DFT results

wurtzite-type Al0.75Sc0.25N containing Hf at 12.5% of cation sites and charge-balancing cation vacancies at 4.17% of cation sites, stress-free, one quasi-random Al28Sc12Hf6N48 cell, uniform polarization reversal through the layered hexagonal structure
functional: r²SCAN
remark: the same calculation in r2SCAN+rVV10 missed its lab check; real films switch at far lower fields
intrinsic coercive field for forward switching, from the steepest slope of the energy path: 9.8 MV/cm
intrinsic coercive field from the maximum slope of the switching path, backward: 9.5 MV/cm

polar orthorhombic (Pca21) HfO2 with Co on 3.12% of the cation sites and compensating vacancies on 1.56% of the O sites, stress-free, one quasi-random Hf31CoO63 cell, uniform polarization reversal through the tetragonal structure
functional: r²SCAN
remark: the same calculation in r2SCAN+rVV10 missed its lab check; real films switch at far lower fields
intrinsic coercive field for forward switching, from the steepest slope of the energy path: 16.5 MV/cm
intrinsic coercive field from the maximum slope of the switching path, backward: 14.2 MV/cm

w-AlN:Sc with Sc at 8.33% of cation sites, (0001) film at +1% biaxial strain, one quasi-random Al44Sc4N48 cell, uniform polarization reversal through the layered hexagonal structure
functional: PBEsol
remark: the same calculation in r2SCAN+rVV10 missed its lab check; real films switch at far lower fields
intrinsic coercive field for forward switching, from the steepest slope of the energy path: 26.9 MV/cm
intrinsic coercive field from the maximum slope of the switching path, backward: 26.8 MV/cm

polar Pca2₁ phase of HfO2 with 3.12 cat.% Sc and 3.12 cat.% Ta, stress-free, one quasi-random Hf30ScTaO64 cell, uniform polarization reversal through the tetragonal structure
functional: LDA
remark: the same calculation in r2SCAN+rVV10 missed its lab check; real films switch at far lower fields
intrinsic coercive field for forward switching, from the steepest slope of the energy path: 18.8 MV/cm
intrinsic coercive field from the maximum slope of the switching path, backward: 19.0 MV/cm

Hf0.5Zr0.5O2 (Pca2₁) doped with Si at 6.25% of the cation sublattice, stress-free, one quasi-random Hf15Zr15Si2O64 cell, uniform polarization reversal with the polar and spacer layers swapping roles
functional: r²SCAN
remark: the same calculation in r2SCAN+rVV10 missed its lab check; another path to the same state is lower; real films switch at far lower fields
intrinsic coercive field for forward switching, from the steepest slope of the energy path: 9.4 MV/cm
intrinsic coercive field from the maximum slope of the switching path, backward: 10.8 MV/cm

w-AlN:In with In at 16.7% of cation sites, (0001) film at 0% biaxial strain, one quasi-random Al40In8N48 cell, uniform polarization reversal through the layered hexagonal structure
functional: r²SCAN
remark: the same calculation in r2SCAN+rVV10 missed its lab check; real films switch at far lower fields
intrinsic coercive field for forward switching, from the steepest slope of the energy path: 40.5 MV/cm
intrinsic coercive field from the maximum slope of the switching path, backward: 40.3 MV/cm

Hf0.5Zr0.5O2 (Pca2₁) doped with Ge at 6.25% of the cation sublattice, (111) film at 0% biaxial strain, one quasi-random Hf15Zr15Ge2O64 cell, uniform polarization reversal through the tetragonal structure
functional: LDA
remark: the same calculation in r2SCAN+rVV10 missed its lab check; real films switch at far lower fields
intrinsic coercive field for forward switching, from the steepest slope of the energy path: 9.3 MV/cm
intrinsic coercive field from the maximum slope of the switching path, backward: 9.2 MV/cm

polar orthorhombic Hf0.5Zr0.5O2 (space group 29) with cation-site Sc at 6.25% and compensating O vacancies on 1.56% of the O sublattice, (001) film at -2% biaxial strain, one quasi-random Hf15Zr15Sc2O63 cell, uniform polarization reversal with oxygen crossing the cation planes, through Pbcm
functional: r2SCAN+rVV10
remark: this method missed its lab check; real films switch at far lower fields
intrinsic coercive field for forward switching, from the steepest slope of the energy path: 18.5 MV/cm
intrinsic coercive field from the maximum slope of the switching path, backward: 18.7 MV/cm

polar orthorhombic (Pca21) Hf0.5Zr0.5O2 with Gd on 6.25% of the cation sites, Ce on 3.12% of the cation sites and compensating vacancies on 1.56% of the O sites, stress-free, one quasi-random Zr15Hf14Gd2CeO63 cell, uniform polarization reversal with oxygen crossing the cation planes, through Pbcm
functional: LDA
remark: the same calculation in r2SCAN+rVV10 missed its lab check; real films switch at far lower fields
intrinsic coercive field for forward switching, from the steepest slope of the energy path: 16.0 MV/cm
intrinsic coercive field from the maximum slope of the switching path, backward: 20.6 MV/cm

polar orthorhombic (Pca21) Hf0.5Zr0.5O2 with Sc on 12.5% of the cation sites and Nb on 12.5% of the cation sites, stress-free, one quasi-random Hf12Zr12Sc4Nb4O64 cell, uniform polarization reversal with the polar and spacer layers swapping roles
functional: r²SCAN
remark: the same calculation in r2SCAN+rVV10 missed its lab check; another path to the same state is lower; real films switch at far lower fields
intrinsic coercive field for forward switching, from the steepest slope of the energy path: 15.2 MV/cm
intrinsic coercive field from the maximum slope of the switching path, backward: 12.1 MV/cm

HfO2 (Pca2₁) doped with Ti at 6.25% of the cation sublattice, (001) film at -2% biaxial strain, one quasi-random Hf30Ti2O64 cell, uniform polarization reversal with the polar and spacer layers swapping roles
functional: PBEsol
remark: the same calculation in r2SCAN+rVV10 missed its lab check; real films switch at far lower fields
intrinsic coercive field for forward switching, from the steepest slope of the energy path: 19.7 MV/cm
intrinsic coercive field from the maximum slope of the switching path, backward: 19.6 MV/cm

polar orthorhombic Hf0.5Zr0.5O2 (space group 29) with cation-site Ga at 6.25% and compensating O vacancies on 1.56% of the O sublattice, (001) film at 0% biaxial strain, one quasi-random Hf15Zr15Ga2O63 cell, uniform polarization reversal with oxygen crossing the cation planes, through Pbcm
functional: LDA
remark: the same calculation in r2SCAN+rVV10 missed its lab check; real films switch at far lower fields
intrinsic coercive field for forward switching, from the steepest slope of the energy path: 17.1 MV/cm
intrinsic coercive field from the maximum slope of the switching path, backward: 15.3 MV/cm

polar orthorhombic ZrO2 (space group 29) with cation-site Sr at 3.12% and compensating O vacancies on 1.56% of the O sublattice, (001) film at -1% biaxial strain, one quasi-random Zr31SrO63 cell, uniform polarization reversal with the polar and spacer layers swapping roles
functional: PBEsol
remark: the same calculation in r2SCAN+rVV10 missed its lab check; real films switch at far lower fields
intrinsic coercive field for forward switching, from the steepest slope of the energy path: 8.6 MV/cm
intrinsic coercive field from the maximum slope of the switching path, backward: 6.9 MV/cm

ZrO2 (Pca2₁) doped with Ti at 6.25% of the cation sublattice, (111) film at +2% biaxial strain, one quasi-random Zr30Ti2O64 cell, uniform polarization reversal with the polar and spacer layers swapping roles
functional: r2SCAN+rVV10
remark: this method missed its lab check; real films switch at far lower fields
intrinsic coercive field for forward switching, from the steepest slope of the energy path: 7.1 MV/cm
intrinsic coercive field from the maximum slope of the switching path, backward: 6.7 MV/cm

polar Pca2₁ phase of HfO2 with 3.12 cat.% Y and 3.12 cat.% Nb, stress-free, one quasi-random Hf30YNbO64 cell, uniform polarization reversal with oxygen crossing the cation planes, through Pbcm
functional: PBEsol
remark: the same calculation in r2SCAN+rVV10 missed its lab check; real films switch at far lower fields
intrinsic coercive field for forward switching, from the steepest slope of the energy path: 19.5 MV/cm
intrinsic coercive field from the maximum slope of the switching path, backward: 20.8 MV/cm

Pca21-phase Hf0.5Zr0.5O2 doped with 6.25% Y and 6.25% Ga (cation-site basis) and containing 3.12% compensating O vacancies (O-site basis), stress-free, one quasi-random Hf14Zr14Y2Ga2O62 cell, uniform polarization reversal through the tetragonal structure
functional: r²SCAN
remark: the same calculation in r2SCAN+rVV10 missed its lab check; the tetragonal structure is distorted; real films switch at far lower fields
intrinsic coercive field for forward switching, from the steepest slope of the energy path: 6.8 MV/cm
intrinsic coercive field from the maximum slope of the switching path, backward: 3.1 MV/cm

polar orthorhombic HfO2 (space group 29) with cation-site Sc at 12.5% and compensating O vacancies on 3.12% of the O sublattice, stress-free, one quasi-random Hf28Sc4O62 cell, uniform polarization reversal with oxygen crossing the cation planes, through Pbcm
functional: r2SCAN+rVV10
remark: this method missed its lab check; real films switch at far lower fields
intrinsic coercive field for forward switching, from the steepest slope of the energy path: 16.6 MV/cm
intrinsic coercive field from the maximum slope of the switching path, backward: 16.7 MV/cm

polar orthorhombic (Pca21) HfO2 with Se on 6.25% of the anion sites, stress-free, Hf32O60Se4 cell, uniform polarization reversal with oxygen crossing the cation planes, through Pbcm
functional: r²SCAN
remark: the same calculation in r2SCAN+rVV10 missed its lab check; real films switch at far lower fields
intrinsic coercive field for forward switching, from the steepest slope of the energy path: 11.0 MV/cm
intrinsic coercive field from the maximum slope of the switching path, backward: 11.2 MV/cm

Hf0.5Zr0.5O2 (Pca2₁) doped with Sn at 18.8% of the cation sublattice, stress-free, one quasi-random Hf13Zr13Sn6O64 cell, uniform polarization reversal with oxygen crossing the cation planes, through Pbcm
functional: PBEsol
remark: the same calculation in r2SCAN+rVV10 missed its lab check; real films switch at far lower fields
intrinsic coercive field for forward switching, from the steepest slope of the energy path: 15.0 MV/cm
intrinsic coercive field from the maximum slope of the switching path, backward: 15.0 MV/cm

ZrO2 (Pca2₁) doped with Si at 6.25% of the cation sublattice, (001) film at -2% biaxial strain, one quasi-random Zr30Si2O64 cell, uniform polarization reversal with the polar and spacer layers swapping roles
functional: PBEsol
remark: the same calculation in r2SCAN+rVV10 missed its lab check; real films switch at far lower fields
intrinsic coercive field for forward switching, from the steepest slope of the energy path: 4.2 MV/cm
intrinsic coercive field from the maximum slope of the switching path, backward: 7.2 MV/cm

wz-AlN, (0001) film at +2% biaxial strain, uniform polarization reversal through the layered hexagonal structure
functional: PBEsol
remark: the same calculation in r2SCAN+rVV10 missed its lab check; real films switch at far lower fields
intrinsic coercive field for forward switching, from the steepest slope of the energy path: 26.9 MV/cm
intrinsic coercive field from the maximum slope of the switching path, backward: 26.7 MV/cm

polar orthorhombic (Pca21) HfO2 with Te on 3.12% of the cation sites, stress-free, one quasi-random Hf31TeO64 cell, uniform polarization reversal through the tetragonal structure
functional: r2SCAN+rVV10
remark: this method missed its lab check; real films switch at far lower fields
intrinsic coercive field for forward switching, from the steepest slope of the energy path: 23.1 MV/cm
intrinsic coercive field from the maximum slope of the switching path, backward: 23.1 MV/cm

HfO2 (Pca2₁) doped with Sn at 12.5% of the cation sublattice, stress-free, one quasi-random Hf28Sn4O64 cell, uniform polarization reversal with the polar and spacer layers swapping roles
functional: PBEsol
remark: the same calculation in r2SCAN+rVV10 missed its lab check; real films switch at far lower fields
intrinsic coercive field for forward switching, from the steepest slope of the energy path: 12.9 MV/cm
intrinsic coercive field from the maximum slope of the switching path, backward: 13.3 MV/cm

ZrO2 (Pca2₁) doped with Ge at 6.25% of the cation sublattice, (001) film at 0% biaxial strain, one quasi-random Zr30Ge2O64 cell, uniform polarization reversal with oxygen crossing the cation planes, through Pbcm
functional: LDA
remark: the same calculation in r2SCAN+rVV10 missed its lab check; real films switch at far lower fields
intrinsic coercive field for forward switching, from the steepest slope of the energy path: 16.8 MV/cm
intrinsic coercive field from the maximum slope of the switching path, backward: 16.8 MV/cm

Pca21-phase Hf0.5Zr0.5O2 doped with 6.25% La and 3.12% Ti (cation-site basis) and containing 1.56% compensating O vacancies (O-site basis), stress-free, one quasi-random Zr15Hf14La2TiO63 cell, uniform polarization reversal through the tetragonal structure
functional: r2SCAN+rVV10
remark: this method missed its lab check; real films switch at far lower fields
intrinsic coercive field for forward switching, from the steepest slope of the energy path: 11.5 MV/cm
intrinsic coercive field from the maximum slope of the switching path, backward: 6.9 MV/cm

polar orthorhombic HfO2 (space group 29) with cation-site In at 6.25% and compensating O vacancies on 1.56% of the O sublattice, stress-free, one quasi-random Hf30In2O63 cell, uniform polarization reversal with the polar and spacer layers swapping roles
functional: LDA
remark: the same calculation in r2SCAN+rVV10 missed its lab check; another path to the same state is lower; real films switch at far lower fields
intrinsic coercive field for forward switching, from the steepest slope of the energy path: 21.1 MV/cm
intrinsic coercive field from the maximum slope of the switching path, backward: 21.3 MV/cm

w-GaN:B with B at 4.17% of cation sites, (0001) film at 0% biaxial strain, one quasi-random Ga46B2N48 cell, uniform polarization reversal through the layered hexagonal structure
functional: PBEsol
remark: the same calculation in r2SCAN+rVV10 missed its lab check; real films switch at far lower fields
intrinsic coercive field for forward switching, from the steepest slope of the energy path: 41.3 MV/cm
intrinsic coercive field from the maximum slope of the switching path, backward: 41.3 MV/cm

polar Pca2₁ phase of HfO2 with 12.5 cat.% Y and 12.5 cat.% Nb, stress-free, one quasi-random Hf24Y4Nb4O64 cell, uniform polarization reversal with the polar and spacer layers swapping roles
functional: r²SCAN
remark: the same calculation in r2SCAN+rVV10 missed its lab check; another path to the same state is lower; real films switch at far lower fields
intrinsic coercive field for forward switching, from the steepest slope of the energy path: 8.7 MV/cm
intrinsic coercive field from the maximum slope of the switching path, backward: 17.9 MV/cm

polar orthorhombic ZrO2 (space group 29) with cation-site Sc at 6.25% and compensating O vacancies on 1.56% of the O sublattice, (111) film at -1% biaxial strain, one quasi-random Zr30Sc2O63 cell, uniform polarization reversal with oxygen crossing the cation planes, through Pbcm
functional: r²SCAN
remark: the same calculation in r2SCAN+rVV10 missed its lab check; real films switch at far lower fields
intrinsic coercive field for forward switching, from the steepest slope of the energy path: 15.3 MV/cm
intrinsic coercive field from the maximum slope of the switching path, backward: 14.7 MV/cm

wurtzite GaN:Sc with 33.3% cation substitution and Sc columns running along the c axis, stress-free, Ga32Sc16N48 cell, uniform polarization reversal through the layered hexagonal structure
functional: LDA
remark: the same calculation in r2SCAN+rVV10 missed its lab check; real films switch at far lower fields
intrinsic coercive field for forward switching, from the steepest slope of the energy path: 21.3 MV/cm
intrinsic coercive field from the maximum slope of the switching path, backward: 21.4 MV/cm

ZrO2 (Pca2₁) doped with Ge at 6.25% of the cation sublattice, stress-free, one quasi-random Zr30Ge2O64 cell, uniform polarization reversal with oxygen crossing the cation planes, through Pbcm
functional: PBEsol
remark: the same calculation in r2SCAN+rVV10 missed its lab check; real films switch at far lower fields
intrinsic coercive field for forward switching, from the steepest slope of the energy path: 16.5 MV/cm
intrinsic coercive field from the maximum slope of the switching path, backward: 16.6 MV/cm

w-ZnO:Sr with Sr at 4.17% of cation sites, stress-free, one quasi-random Zn46Sr2O48 cell, uniform polarization reversal through the layered hexagonal structure
functional: r²SCAN
remark: the same calculation in r2SCAN+rVV10 missed its lab check; real films switch at far lower fields
intrinsic coercive field for forward switching, from the steepest slope of the energy path: 19.6 MV/cm
intrinsic coercive field from the maximum slope of the switching path, backward: 19.5 MV/cm